Computed values

PBEsol predicts that Ba2CuNiGe6 in Amm2 (at 2 GPa) has a frequency of the lowest Γ-point optical mode (negative values denote imaginary frequencies) of 82.71 cm⁻¹. PET-OMAD-S (machine-learned potential) gives W2Nb2CN3 in Pmm2, #25 an E_f of -0.64 eV per atom. PBEsol gives V3NbCo4 in I4/mmm, #139 a density of states within about 0.4 eV of the Fermi energy of 1.179 states/eV per atom, a VRH shear modulus G of 75.23 GPa, an isotropic Young's modulus in the Voigt–Reuss–Hill (VRH) scheme of 204.3 GPa, a maximum phonon frequency at Γ (simulation cell) of 326.2 cm⁻¹, a formation energy referenced to the P4/mmm phases of CoV and CoNb of 31.76 meV per atom and a polycrystalline Poisson's ratio ν (Hill average) of 0.358. HSE06 predicts that CdRbSb in P6_3/mmc, #194 has a calculated energy band gap of 0.65 eV. PBEsol gives BaNa4As2 in R-3m, #166 an E_f of -0.59 eV per atom. PET-OMat-S (machine-learned potential) gives Ag3Li5 in Cmmm, #65 (remark: doubtful: it relaxed to a cell whose proportions differ from the given one's by over 8%; without LO-TO splitting) a highest Γ-point phonon frequency of 387 cm⁻¹. HSE06 gives LiCd2InS4 in I-42m a calculated density of 4.075 g/cm^3, an average nearest-neighbor distance of 2.483 Å, an a of 5.809 Å, a c-axis length of 11.47 Å and a mean bond length between the Li site and its 4 nearest neighbours of 2.460 Å. LDA gives MoZr5N6 in P-3m1, #164 (remark: doubtful: it includes the strain energy of another functional's geometry) an E_f of -1.89 eV per atom. PBEsol gives Tl2HSBr in P2_1/m, #11 (+2% strain along [100], no Poisson relaxation) an energy difference ΔE with respect to the unstrained lattice of 0.802 meV per atom and a longitudinal stress in uniaxial tension (+) or compression (−) of 0.489 GPa. r²SCAN-L predicts that MgGeP2O8 in C2/m, #12 ([001] axis strained uniaxially by -2%) has an energy difference ΔE with respect to the unstrained lattice of 2.033 meV per atom and a longitudinal stress in uniaxial tension (+) or compression (−) of -2.557 GPa. PET-OMat-S (machine-learned potential) predicts that PtCu3 in R-3m, #166 (at the lattice parameters of Cu3Ni) has a frequency of the lowest Γ-point optical mode (negative values denote imaginary frequencies) of -44.06 cm⁻¹. PET-OMAD-S+D3(BJ) (machine-learned potential) predicts that Tl2SrO2 in R-3m, #166 has a bulk modulus of 56 GPa. MS1 predicts that Sc3InYN5 in R3m has a volume per atom of 12.4 Å³/atom. rVV10 predicts that AgPCO in P2_1/m, #11 has a bulk modulus of 15 GPa. LDA gives β-lead(IV) oxide in P4_2/mnm, #136 ((110) biaxial strain, ε = +1%) an energy difference ΔE with respect to the unstrained lattice of 3.242 meV per atom and an average of the two in-plane principal stresses (tension taken as positive) of 3.821 GPa. HISS predicts that Ag2PbSiS3Se in P1, #1 has a calculated energy band gap of 2.57 eV. r2SCAN gives In5GaAs2Bi4 in C2, #5 (at the lattice parameters of In5GaAs2Sb4) (remark: without LO-TO splitting) a highest Γ-point phonon frequency of 226 cm⁻¹. PBEsol predicts that CdMg3Au2Pd6 in I4mm, #107 (remark: without LO-TO splitting) has a highest Γ-point phonon frequency of 285 cm⁻¹. r²SCAN+D3(BJ) gives vanadium disulfide in R-3m, #166 ((0001) biaxial strain, ε = +0.8%) an a of 3.195 Å, a c-axis length of 17.78 Å, a calculated density of 3.646 g/cm^3, an average nearest-neighbor distance of 2.343 Å, a shortest V–neighbor distance in the first coordination shell of 2.343 Å and a d_max from V to its first coordination shell of 2.343 Å. SevenNet-0 (machine-learned potential) gives SiCO2Cl in C2/m, #12 (remark: without LO-TO splitting) a highest Γ-point phonon frequency of 1465 cm⁻¹. HSE06 gives ferrous oxide in P4_2/mmc, #131 (at the lattice parameters of CuO) (remark: doubtful) a calculated energy band gap of 0.54 eV. LDA gives GaCdZr4 in I422, #97 (remark: doubtful: it includes the strain energy of another functional's geometry) an E_f of -0.23 eV per atom. PBEsol predicts that Ti4PN2S in P-6m2, #187 has a density of states within about 0.2 eV of the Fermi energy of 0.375 states/eV per atom, a VRH shear modulus G of 138.7 GPa, an isotropic Young's modulus in the Voigt–Reuss–Hill (VRH) scheme of 340.1 GPa, an elastic stiffness coefficient c11 of 352.4 GPa, an elastic stiffness coefficient c12 of 104.9 GPa and an elastic stiffness coefficient c13 of 144.3 GPa. MACE-MPA-0 (machine-learned potential) predicts that BaAs2Bi in C2/m, #12 has a bulk modulus of 32 GPa.